Crystal	Space group	Theory	Net moment [μB/atom]
Na<sub>2</sub>GeP<sub>2</sub>Se<sub>6</sub>	P312, trigonal	r²SCAN+rVV10	0.0
MnCN2	F222	DFT-r2SCAN	0.0
BaYAlSe<sub>4</sub>	P2<sub>1</sub>, monoclinic	r²SCAN+rVV10	0.0
NiPt<sub>2</sub>Al<sub>3</sub>	P-3m1, trigonal	DFT-r2SCAN	0.0
Sn<sub>2</sub>GeBr<sub>5</sub>	P-3m1, trigonal	r²SCAN+rVV10	0.0
MgFe<sub>3</sub>C	R-3m, rhombohedral	DFT-r2SCAN	0.0
Ca<sub>2</sub>MnGeO<sub>6</sub>	P2<sub>1</sub>/c, monoclinic	r²SCAN+U	0.3
KAu<sub>3</sub>(CN)<sub>4</sub>	R-3m, rhombohedral	DFT-PBEsol	0.0
TlCoBr<sub>3</sub>	R-3c, rhombohedral	r²SCAN+rVV10	0.0
NaFe<sub>2</sub>O<sub>3</sub>	P-1, triclinic	DFT-r2SCAN	0.0
Na<sub>2</sub>CuF<sub>5</sub>	P4/m, tetragonal	DFT-r2SCAN	0.0
CuGaBr<sub>4</sub>	P-42c, tetragonal	r²SCAN+rVV10	0.0
RbCuMnTe<sub>2</sub>	Cmme, orthorhombic	r²SCAN+rVV10	0.0
InMoI<sub>2</sub>Br<sub>4</sub>	Pmma, orthorhombic	r²SCAN+U+rVV10	0.0
Ba<sub>2</sub>ZnN<sub>2</sub>	I4/mmm, tetragonal	r²SCAN+rVV10	0.0
KSrCuWO<sub>6</sub>	F-43m, cubic	DFT-r2SCAN	0.0
CsCdSbTe<sub>2</sub>S	Cmc2<sub>1</sub>, orthorhombic	r²SCAN+rVV10	0.0
rock-salt thorium nitride	-	r²SCAN+rVV10	0.0
B-divanadium pentoxide	C2/c, monoclinic	r²SCAN+U	0.0
Cs<sub>2</sub>PdAs<sub>2</sub>	Cmcm, orthorhombic	r²SCAN+rVV10	0.2
KSiB5	P4mm	r²SCAN+rVV10	0.0
HfSbNS	P2<sub>1</sub>/m, monoclinic	DFT-PBE	0.0
SrMg2As2	P-3m1	HSEsol	0.0
monoclinic SrBiO<sub>3</sub>	-	DFT-r2SCAN	0.0